First-principles data

crystal & space group & case & method & remark & result \\
\hline
tetragonal InGa$_{2}$P$_{3}$ & I-4m2, No. 119 & [100] axis strained uniaxially by -2.4% & GFN1-xTB (tight binding) & - & strain energy 4.212 meV atom⁻¹; σ (uniaxial, tension positive) -2.431 GPa \\
A15 Cr$_{3}$Ir & - & [110] axis strained uniaxially by +1.6% & PET-OMAD-S (machine-learned potential) & - & strain energy 2.090 meV atom⁻¹; σ (uniaxial, tension positive) 3.444 GPa \\
tetragonal Hf$_{5}$C$_{2}$N$_{3}$ & I4/mmm, No. 139 & [001] axis strained uniaxially by +2.4% & PET-OMat-S (machine-learned potential) & - & strain energy 8.789 meV atom⁻¹; σ (uniaxial, tension positive) 9.401 GPa \\
monoclinic AgO & - & +0.8% equibiaxial strain in (001) & WC & doubtful & strain energy 0.478 meV atom⁻¹; half-trace of the in-plane stress tensor (compression negative) 0.686 GPa \\